Formula & Space group & Case & Method & Remark & Migration barrier at -2% biaxial strain in the (001) plane in the most favourable orientation [eV] & Migration barrier at +2% biaxial strain in the (001) plane in the most favourable orientation [eV] \\
\hline
cubic scandium oxide & No. 206 & migration of the carbon interstitial, path: the lowest for long-range travel, charge -2 & DFT (r2SCAN) & a rival form or path lies close; it may have changed its form; not checked against measurements & 1.997 & 2.142 \\